Calculated properties

formula	space group	method	remark	result
Nd(C4H10O4)Cl3·6H2O	P-1	HSE	4f levels left out	computed band gap 6.69 eV
intermetallic SrCa2Ir	Cmcm	r²SCAN	-	magnetic moment 0.00 μB/atom
intermetallic La2Cu15Al2	R-3m	r²SCAN	-	volume 14.4 Å³/atom
hafnium tantalum carbide (HfTaC2)	I41/amd	r²SCAN	-	bulk modulus 293 GPa
cobalt ruthenium sulfide (CoRuS4)	P21/c	time-dependent r2SCAN	-	main peak of electron energy loss by TDDFT 24.6 eV
CuPt-ordered GaAlAs2	-	HSE06 with spin-orbit coupling where it matters, averaged at 300 K, over all directions	-	mean hole mass in HSE06 0.47 mₑ
bismuth iron oxide (Bi2FeO6)	C2/c	r²SCAN	-	largest atomic moment 1.25 μB; magnetisation 0.00 T; lead of parallel spins over the best other order -15 meV per magnetic atom
nickel indium antimonide (Ni4InSb)	Cmcm	r²SCAN	-	magnetic moment 0.00 μB/atom